First-principles data

| crystal | space group | functional | result |
|---|---|---|---|
| ordered Hf1.5Zr0.5N | No. 12 | DFT-r2SCAN | density 11.55 g/cm³; energy above competing phases 9 meV/atom; cohesive energy 7.13 eV/atom; states at Fermi level 0.76 per eV per atom |
| Ba3SnO5 | No. 130 | DFT-r2SCAN | density 5.87 g/cm³; energy above competing phases 90 meV/atom; cohesive energy 5.15 eV/atom |